* reactant-side complex (gas-phase ligand exchange, SiH₂F₂ + BH₃ → SiH₃F + BH₂F), multiplicity = 1: ωB97X-D3(BJ) Mayer bond index of the additional H–B bond joining the two reactants 0.62, sum of Hirshfeld charges on the atoms of the first reactant 0.06 e